Calculated properties

1. orthorhombic Ti2WMoS8 (space group Pmm2, orthorhombic): TPSS (remark: doubtful: the average over energy may be far from the value at the Fermi level itself, and can even change the other way) density of states within about 0.4 eV of the Fermi level 0.514 states/eV per atom
2. TaV2Nb3N6 (space group P-62m): PET-OMAD-S (machine-learned potential) shear modulus (Hill average) 203.8 GPa, Young's modulus (Hill average) 499.8 GPa, elastic constant C11 542.7 GPa, elastic constant C12 165.2 GPa, elastic constant C13 155.0 GPa, elastic constant C33 722.5 GPa
3. ilmenite-type LiAsO3: PBEsol+D3(BJ) theoretical widest gap near the Fermi level 3.815 eV, theoretical gap between filled and empty levels 3.815 eV
4. rhombohedral B2NP(11-20) surface (space group R3m, rhombohedral), 8.7 Å slab: vdW-DF electron affinity 4.55 eV
5. InAs(110) surface, 4.3 Å slab: GGA-PBE ionization potential 5.02 eV [experimental value: ionisation energy 5.37 eV (single crystal, (110) face, 1x1 surface)]
6. tetragonal AgO4I (space group I-42m, tetragonal), selenium dopant on an iodine site, site fraction 1/4: PBE+D3(BJ) (remark: doubtful) net spin moment of the cell 1 μB, largest spin moment on one atom 0.158 μB
7. TiO2-II(100) surface, 6.8 Å slab: Buckingham (force field) surface energy 2.42 J/m² [experimental value: TiO2 (rutile, P42/mnm): mean surface energy 2.2 J/m² (anhydrous surface)]
8. tetragonal Sr2CuO2I2 (space group I4/mmm, tetragonal): PBE+D3(BJ) density of states within about 0.2 eV of the Fermi level 0.145 states/eV per atom
9. tetragonal Ge5C (space group I-4m2, tetragonal), neutral vacant germanium site (site 2 of 3), 30 atoms per supercell: GGA-PBEsol mean outward shift of the defect site's first shell of neighbours -0.393 Å, largest shift of a host atom 0.534 Å
10. InGa2AlO6 (space group Cm), neutral O vacancy (site 1 of 6), 30-atom cell: PBE+D4 theoretical widest gap near the Fermi level 2.088 eV, theoretical gap between filled and empty levels 2.088 eV
11. cubic ordered Mo3Ga0.5Al0.5 (space group Pm-3, cubic), cadmium dopant on a gallium site, site fraction 1/4: GGA-PBEsol lattice constant a 4.929 Å, mean distance from the doped site to its 12 nearest neighbours 2.797 Å, change in volume per atom 1.014 %
12. tistarite (Ti2O3), (0001) face, 4.7 Å slab: GGA-PBEsol work function 3.39 eV [experimental value: Ti2O3 (R-3c): work function 3.9 eV (single crystal, (10-12) face, UHV cleaved)]
13. orthorhombic TiSnO4 (space group Pmn2_1, orthorhombic), neutral vacant tin site, 24 atoms per supercell: HSEsol theoretical widest gap near the Fermi level 1.241 eV, theoretical gap between filled and empty levels 1.111 eV, net spin moment of the cell 3.999 μB, largest spin moment on one atom 0.690 μB
14. trigonal CoCu (space group P-3m1, trigonal): SevenNet-l3i5 (machine-learned potential) formation energy 0.02 eV per atom
15. monoclinic SiGe2N4 (space group P2_1/m, monoclinic), neutral vacant germanium site (site 2 of 2), 28 atoms per supercell: r2SCAN+rVV10 net spin moment of the cell 4 μB, largest spin moment on one atom 0.677 μB
16. RuIr (space group P4/mmm), (110) surface, 3.8 Å film: DFT-LDA (remark: doubtful: it includes the strain energy of another functional's geometry) surface energy 3.81 J/m²